DFT results

Task: estimate the PET-OMat-S (machine-learned potential) result for Cd$_{2}$ZnSTe$_{2}$ (C222).
Answer: formation energy -0.4 eV/atom

Task: estimate the PBEsol result for CuAl2Se3I (Cm) (at 2 GPa).
Answer: lowest Γ-point phonon frequency excluding acoustic modes (imaginary reported as negative) 36.73 cm-1

Q: What does HSE12 give for Ba2SrMn2O8 (R-3m) (+0.75% biaxial strain in the (0001) plane)?
A: The maximum local spin moment is 1.665 μB, the strain energy per atom is 0.696 meV/atom and the mean in-plane stress σ$_{∥}$ (positive = tensile) is 0.978 GPa.

Q: What does DD-PBE0 give for Ta$_{2}$LiNaS$_{4}$ (P$\bar{3}$m1)?
A: The calculated lowest direct bandgap is 1.949 eV.

Task: estimate the r2SCAN result for YScInGaN4 (Pm).
Answer: static dielectric constant 12

Q: What does MS-PBEl give for TiSe (P$\bar{6}$m2) (in the TiS lattice)?
A: The density of states within about 0.2 eV of the Fermi energy is 0.161 states/eV per atom and the mean magnitude of the group velocity on the Fermi surface is 2.545 10⁵ m/s.

Q: What does PBEsol give for AlN (+0.5% axial strain in the [0001] direction)?
A: The calculated lowest direct bandgap is 4.100 eV.
Experimentally, unstrained AlN (2H, P63mc) has a band gap of 6.2 eV (direct).

Task: estimate the OFR2 result for Ta3Ru (Pm-3n) (on the lattice of Mo3Ru).
Answer: density of states within about 0.2 eV of the Fermi energy 0.581 states/eV per atom

Task: estimate the r2SCAN+rVV10+SOC result for Zn$_{4}$CdS$_{3}$Te$_{2}$ (R3m).
Answer: volume 24 Å³/atom

Q: What does HSE06+D3(BJ) give for HfTiSnS6 (R3)?
A: The volume is 21 Å³/atom.

Task: estimate the SevenNet-l3i5+D3(BJ) (machine-learned potential) result for Sr2OIBr (Ima2, orthorhombic).
Answer: volume 29 Å³/atom

Task: estimate the r2SCAN result for B1 MgSe (-1% axial strain in the [111] direction).
Answer: a-axis length 5.453 Å, density 4.230 g/cm3, mean nearest-neighbor separation 2.727 Å, minimum first-shell coordination distance d$_{min}$ of Mg 2.727 Å, maximum first-shell Mg–neighbour separation r$_{max}$ 2.727 Å and mean strain normal to the load axis 0.213 %
In experiments on unstrained MgSe (rock salt, Fm-3m), the density is 4.2 g/cm³. In experiments on unstrained MgSe (rock-salt, Fm-3m), a = 5.45 Å (298 K).

Task: estimate the PBEsol result for VTiZr$_{2}$N$_{4}$ (I4/mmm) (remark: not the ground state).
Answer: volume 11 Å³/atom

Q: What does PBEsol give for Pd2NiSn4 (R-3m)?
A: The lowest Γ-point phonon frequency excluding acoustic modes (imaginary reported as negative) is 68.08 cm-1.

Task: estimate the PBEsol result for InWV$_{2}$ (P4/mmm).
Answer: Debye temperature from elastic wave velocities 370.0 K

Q: What does HSE03 give for Al$_{3}$AuPd$_{5}$Zr$_{3}$ (Imm2)?
A: The volume is 17 Å³/atom.